DFT results

crystal & space group & case & method & remark & result \\
\hline
zinc blende AlP & F$\bar{4}$3m & Zn$_{Al}$, charge -1 & PBEsol (partly with r2SCAN force constants) + T-matrix & not checked against measurements; the defect's scattering is probably a little low; a charged defect's resonance can depend on the cell's size & ν$_{res}$, lowest resonant scattering frequency of phonons, sharp or broad, from phase shifts 2.9 THz \\
iridium silicide IrSi & Pnma & MnP-type structure, axes b < a < c, in shear on (001) along [010], other stresses relaxed & r2SCAN & - & energy increase ΔE relative to the unsheared crystal at 1.4% shear strain 1.2 meV per atom; energy increase ΔE relative to the unsheared crystal at 3.5% shear strain 7.1 meV per atom; energy increase ΔE relative to the unsheared crystal at 7% shear strain 28.4 meV per atom; energy increase ΔE relative to the unsheared crystal at 10.5% shear strain 63.5 meV per atom; energy increase ΔE relative to the unsheared crystal at 12.2% shear strain 86.4 meV per atom; energy increase ΔE relative to the unsheared crystal at 13% shear strain 96.8 meV per atom \\
EtSH adsorbed on fluorinated anatase TiO2(001), with 4.7 terminal F per nm² & - & coverage 0.78 per nm², intact & rev-vdW-DF2//r2SCAN+rVV10 & not checked against measurements; the real surface's reconstruction is left out & adsorption energy E$_{ads}$ (negative = exothermic) -0.76 eV \\
monoclinic HfO$_2$ & P2$_1$/c & W$_{Hf}$-Y$_{Hf}$, charge -1, spin 1, about C1 symmetry, nucleus: Hf with 7 O at 2.04 to 2.24 Å, 3.4 Å from the atom with the most spin & PBEsol on HSE06 geometries & - & N↑ − N↓ in the atom's Voronoi cell 0.012 electrons \\
crystalline InGaZnO$_4$ (R3m) at a substitutional Re doping level of 1.4×10²¹/cm³ (Ga-site fraction 11.1%) & - & crystal with Ga and Zn in separate layers, periodic array of neutral dopants, at the undoped r2SCAN lattice, site symmetry m, no spin-orbit coupling & HSE06 on r2SCAN geometries & not checked against measurements; another form is close in energy, and other methods may prefer it; one dopant per cell can't show mixed charge states & number of free charge carriers in the host bands per impurity atom 0.00 \\
perovskite-type BaTiO$_3$ in which calcium replaces 2 of the barium atoms and zirconium replaces 2 of the titanium atoms in 8 formula units & - & one quasi-random cell, stress-free, space group Cm, pseudocubic axes a ≤ b ≤ c & LDA & the same calculation in r2SCAN+rVV10 missed its lab check; the cell is polar, so this may be a frozen ferroelectric's response & polar soft-mode frequency ω$_{SM}$ along a 55 cm⁻¹; soft TO mode frequency for E ∥ b 55 cm⁻¹; soft-mode frequency along the c axis 171 cm⁻¹; soft-mode fraction of the ionic dielectric tensor component ε$_{ion}$,aa 0.16; soft-mode share of the b-axis lattice permittivity 0.16; soft-mode share of the c-axis lattice permittivity 0.15 \\
TiN(111), with a full layer of O in the places of the next N, and H on one O in three & - & surface O atom (bonded to 3 Ti, and to Si of the adsorbate; 0.1 Å above the adsorbate-free surface's top heavy atom) beside the adsorbed product of the step O-H* + SiH3(NiPr2) → O-SiH3* + HNiPr2, coverage 1.08 per nm² & PBEsol ΔSCF on r2SCAN+rVV10 geometries & its lab check passed, but had no case like this; an idealized termination; the product may have lower forms & binding energy of the O 1s photoemission line (zero at the Fermi level, calibrated using one measured line) 531.96 eV \\
*HfH(NH)Cl → *Hf(NH)Cl + *H on the Hf/N-terminated HfN(100) facet & - & - & optB88-vdW//rev-vdW-DF2 & this method puts whole depositions too far uphill & energy of reaction with all species adsorbed separately 0.41 eV \\
pristine Pt(111) & - & Cl atom (bonded to 3 Pt of the surface) of the adsorbed product of the step SiH2Cl2 → SiH2Cl* + Cl*, coverage 0.94 per nm² & RPBE ΔSCF on r2SCAN+rVV10 geometries & not checked against measurements; the program warned about the relaxation's electronic state; the product may have lower forms & Cl 2p3/2 binding energy shift relative to Cl bonded to Si in gas-phase SiH$_2$Cl$_2$ (work function of the adsorbate-free surface added) -2.34 eV \\
CH$_3$CH(CH$_3$)OH* → CH$_3$CH(CH$_2$)OH* + H* on ethylbenzene-precovered Mo(110) (1.7 molecules/nm²) & - & 1.75 nm² cell, PhEt: ethylbenzene & rev-vdW-DF2 & this method missed its lab check on clean surfaces' barriers; the search may have missed a lower arrangement of the layer; any barrier to entering the layer is left out & energy of the activated complex relative to the reactant in the gas phase -0.06 eV \\
SiHMe3 adsorbed on bare Pd(111) & - & coverage 0.95 per nm², intact & vdW-DF2 & the same calculation in r2SCAN+rVV10 missed its lab check; at best metastable, as a reacted form is lower in r2SCAN+rVV10 & adsorption energy E$_{ads}$ (negative = exothermic) -0.47 eV \\
α-Al$_2$O$_3$ & R$\bar{3}$c & Ca$_{Al}$-Zn$_{Al}$, charge -1, spin 1/2, about C1 symmetry, nucleus: Ca with 6 O at 2.08 to 2.34 Å, part of the defect, 4.11 Å from the atom with the most spin & HSE06 & - & ⁴³Ca quadrupolar coupling constant C$_Q$ -4.71 MHz; η$_Q$ 0.35; N↑ − N↓ in the atom's Voronoi cell 0.014 electrons; s-orbital spin population in the atom's PAW sphere 0.003 electrons; p-projected spin magnetization within the atom's PAW sphere 0.006 electrons; atomic d spin population ρ$_d$ (PAW sphere) 0.008 electrons \\
Ge(GeH$_3$)(OH)$_2$-GeH$_3$ + HF reaction in water (Ge-Ge cleavage, Ge cluster model) & - & 4 further explicit waters, etchant at 1 mol/L, associative path & r2SCAN-D4/SMD//B3LYP-D4 & this method missed its lab check & G$_{rel}$ of the reactant complex (RC) at 25 °C, with the infinitely separated reactants set to zero 10.7 kJ/mol; relative free energy ΔG of the adduct IM1 at 25 °C (separated reactants taken as zero) 40.3 kJ/mol; ΔG$_{TS2}$ (Ge-Ge breaking, T = 25 °C, relative to the free reactants) 121.4 kJ/mol; Gibbs energy of the 2nd intermediate with respect to the infinitely separated reactants at 25 °C (bond ruptured, new group attached to the centre) 114.1 kJ/mol; ΔG$_{PC}$ relative to isolated reactants (T = 25 °C) 0.1 kJ/mol \\
SiH(CH$_3$)$_3$(ads) on Ru(0001) with an initial acetylacetonate coverage of 2.5 per nm² & - & 1.59 nm² cell, acac: acetylacetonate & r2SCAN+rVV10//rev-vdW-DF2 & the same calculation in rev-vdW-DF2 missed its lab check on clean surfaces; it may split as it lands; the clean surface's cell may differ in width & ΔE$_{ads}$ relative to the clean surface (positive = weaker adsorption) 0.12 eV \\
normal Si–Si bond carrying an added O atom close to the Si(001)/Si$_4$O$_5$N$_2$ interface & - & 0.1 Å into the amorphous Si4O5N2 from interface 2 & r2SCAN & one site in one model; shallow levels aren't counted; the defect moves or rebonds away from this site & equilibrium charge state for any Fermi level position in the Si gap 0.00 e \\
densified a-SiO$_2$ & - & reaction Si-O + NH3 → Si-NH2 + H-O of one molecule with one Si-O bond, at one 1.62 Å bond picked as typical, with the attacked Si bonded to 4 O, and the leaving O to 2 Si at an angle of 137° to the bond & transition-state theory on r2SCAN+rVV10 & not checked against measurements; the glass is a bond-switching model; other bonds change too; may be several orders of magnitude too high; the attacked bond doesn't fully break; no tunnelling or back reaction & lg r at 25 °C (reaction frequency r per bond in s⁻¹, gas uptake equilibrated at 1 bar) -34.3 \\